Simulation summary

STAS (Sr3Al3TaSi2O14)
functional: G₀W₀@r²SCAN, with spin-orbit coupling where it matters, averaged at 300 K, over all directions
G₀W₀ mean hole effective mass mh*: 2.81 m₀

Ge4SbTe5 (GST-415) (#71)
functional: r²SCAN+rVV10
hyperbolic bandwidth: 0.00 eV
CIELAB chroma: 2
CIELAB L*: 91.8
color coordinate a*: 1
CIELAB b*: -1
minimum principal-axis plasma energy ħω_p,min: 4.27 eV

Ba3SiO5 (tribarium silicate) (#140)
functional: r²SCAN
maximum directional lattice thermal conductivity at room temperature from the Boltzmann transport equation with r2SCAN: 1.47 W/(m K)

CdBeSe2 (Pna21)
functional: r²SCAN
incompressibility: 64 GPa